First-principles data

According to LDA, iron orthoniobate in Cmmm, no. 65 (spins ferromagnetic) has a heat of formation of -2.4 eV/atom. At the MACE-MPA-0 (machine-learned potential) level, AlGaS3 in Cm, no. 8 shows an average volume per atom of 20 A^3/atom. At the GGA-PBEsol level, hafnium mononitride in P63/mmc, no. 194 (at 5 GPa) shows a softest optical mode frequency at q = 0 (negative if unstable) of 136.8 1/cm. At the GGA-PBEsol level, AgBiO2 in P4mm shows an average volume per atom of 15 A^3/atom.